| Compound | Space group | Case | Method | Remark | Result |
|---|---|---|---|---|---|
| hexagonal LaBr₃ | P6₃/m | O-for-Br substitution (O_{Br}), O doping level: 8.33% | DFT (PBEsol) | doubtful: the cells may differ in a second way, such as a distortion that only some of them made, so their differences needn't come from the stated change | average distance from the impurity site to the 11 nearest atoms 3.625 Å; lattice volume change on a per-atom basis 41.18 % |
| YbNiAl | P31m | Sc-for-Yb substitution (Sc_{Yb}), substituted fraction x = 1/9 | DFT (PBEsol) | - | average distance from the impurity site to the 11 nearest atoms 2.917 Å; lattice volume change on a per-atom basis -1.159 % |
| NbAu₂ | P6/mmm | Zr-for-Au substitution (Zr_{Au}), Zr doping level: 5.56% | r2SCAN meta-GGA | - | average distance from the impurity site to the 11 nearest atoms 2.884 Å; lattice volume change on a per-atom basis 1.063 % |
| Pd₆SnTe₂ | P6̄2m | P-for-Te substitution (P_{Te}), substituted fraction x = 1/6 | DFT (PBEsol) | - | average distance from the impurity site to the 11 nearest atoms 2.767 Å; lattice volume change on a per-atom basis 0.723 % |
| TiIrGa5 | P4/mmm | Li substituting for Ga (11-fold site), 1 in 20 | r2SCAN meta-GGA | - | average distance from the impurity site to the 11 nearest atoms 2.804 Å; lattice volume change on a per-atom basis 0.836 % |
| Pt₂Si | P31m | Sn-for-Pt substitution (Sn_{Pt}) (11-fold site), substituted fraction x = 1/18 | DFT (PBEsol) | doubtful: the cell's symmetry or starting geometry may have kept it from a lower structure | average distance from the impurity site to the 11 nearest atoms 2.907 Å |
| Ba2PN3 | P-1 | Pb substituting for Ba (11-fold site), 1 in 12 | HSE06 hybrid DFT | doubtful: the result may have an error that comes from the set-up or the analysis | average distance from the impurity site to the 11 nearest atoms 3.029 Å |
| IrAl₃ | P6₃/mmc | As-for-Ir substitution (As_{Ir}), As doping level: 25% | r2SCAN meta-GGA | - | average distance from the impurity site to the 11 nearest atoms 3.270 Å; lattice volume change on a per-atom basis 8.966 % |